Calculated properties

- SrNi4Sn2 (I4/mcm), (100) surface, no spin: DFT-r2SCAN work function 2.75 eV
- Ca₈InCr₇F₄₀ (#2): r2SCAN+U computed band gap with spin-orbit coupling 3.32 eV
- CdGaON (#29): r2SCAN+rVV10 formation energy -0.97 eV per atom
- CdZn₇P₈Se₈S₁₆ (#5): r2SCAN+D4 shear modulus 17 GPa, Young's modulus 42 GPa
- Ca(SeH)I (#186): DFT-HSE06 computed least direct gap 4.77 eV
- TlSrCl₃ (#63): r2SCAN+rVV10 elongation of the equilibrium shape 1.2, flatness of the equilibrium shape 1.385, share of the equilibrium shape on its main form of face 29 %, mean surface energy of the equilibrium shape 0.31 J/m², formation energy of a 5 nm particle -2.131 eV per atom, sphericity of the equilibrium shape 0.89
- ThFe₃Al₂(110) slab (#65): DFT-r2SCAN adsorption energy of COOH by r2SCAN -1.59 eV, adsorption energy of HCOO by r2SCAN -3.30 eV, adsorption energy of COOH less that of HCOO by r2SCAN 1.714 eV
- Ba₂CdP₂ (#36): DFT-HSE06 computed band gap 1.36 eV